First-principles data

DFT-r2SCAN run on O vacancy with added S near the amorphous SiO2/amorphous InGaZnO4 interface, a-InGaZnO4 side of interface 1, d = 0.8 Å (remark: one site in one model; not checked against measurements) finished: energy gain on capture of a free S atom (positive if bound) without change of the charge state +1 = 3.93 eV, energy gain on capture of a free S atom (positive if bound) without change of the charge state 0 = 5.15 eV
DFT-r2SCAN run on ordinary bond between two Si atoms with extra S close to where SiO2 meets the (001) face of silicon (interface model 2), 1.9 Å deep in Si, measured from interface 1 (remark: one site in one model; not checked against measurements) finished: energy gain on capture of a free S atom (positive if bound) without change of the charge state +2 = 3.97 eV, energy gain on capture of a free S atom (positive if bound) without change of the charge state +1 = 4.12 eV
HISS run on O vacancy with added S near the amorphous Al2O3/amorphous InGaZnO4 interface, a-Al2O3 side of interface 1, d = 5.1 Å (remark: one site in one model; a nearby site is lower; a lower state of another sort isn't counted; a lower structure may be missing; not checked against measurements) finished: energy gain on capture of a free S atom (positive if bound) without change of the charge state +2 = 2.04 eV, binding energy of S relative to a free S atom (positive if bound), Fermi level at the CBM of amorphous InGaZnO4 = 4.13 eV
HISS run on O vacancy with added S near the interface of SiO2 on Si3N4, a-Si3N4 side of interface 1, d = 0.2 Å (remark: one site in one model; the carrier is trapped on other atoms nearby; not checked against measurements) finished: binding energy of S relative to a free S atom (positive if bound), Fermi level at the CBM of amorphous Si3N4 = 2.88 eV